First-principles data

The band of the antisymmetric N-H stretch of weakly hydrogen-bonded NH2 bonded to Si (one mode per cell) at the reacting site after the step N-H* + Ru(EtCp)(dmpd) → N-Ru(EtCp)* + Hdmpd (dmpd = 2,4-dimethylpentadienyl) on β-Si3N4(0001) covered with NH2 (6.0 nm⁻²) and NH (6.0 nm⁻²) (supercell cross-section 1.5 nm²) was studied in GGA-PBEsol (remark: not checked against measurements; the product may have lower forms), where its infrared intensity (per cell, field normal to the surface) equals 24 km/mol.
The band of the Si-O stretch of O bonded to Hf and Si (mixed with the Hf-O stretch of O bonded to Hf and Si; one mode per cell) at the reacting site after the step O-HfCl3* + O → O-HfOCl2* + Cl (earlier: HfCl4 binds at O-H and loses Cl as HCl) on α-cristobalite SiO2(101) with 4.9 single silanols per nm² (1.6 nm² cell) was studied in GGA-PBEsol (remark: not checked against measurements; the product may have lower forms), where its infrared intensity (per cell, field normal to the surface) equals 26 km/mol.